| crystal | symmetry | system | functional | remark | vacuum work function [eV] | expt. |
|---|---|---|---|---|---|---|
| orthorhombic CaPtSi (010) | #62 | 6.5 Å film | r2SCAN meta-GGA | - | 3.36 | - |
| orthorhombic NbTi5Zn6 (001) | #71 | 11.9 Å film | r2SCAN meta-GGA | doubtful | 3.81 | - |
| rhombohedral Cu2Sn3 (0001) | #167 | 5.2 Å film | HSE06 hybrid DFT | - | 3.92 | - |
| cubic O2W (111) | #225 | 14.1 Å film | HSE06 hybrid DFT | - | 3.51 | O2W (P21/c): work function = 4.95 eV |